First-principles data

At the PBEsol on HSE06 geometries level, a Rh-for-Ga substitution (Rh_Ga) in hexagonal gallium(III) nitride (charge 0, spin 1, about C3v symmetry, nucleus: Ga with 4 N at 1.94 to 1.96 Å, 3.15 Å from the atom with the most spin, mean of 3 alike) shows a ⁶⁹Ga nuclear quadrupole coupling eQV_zz/h of -3.24 MHz and a net spin within the atom's Voronoi cell of 0.002 electrons.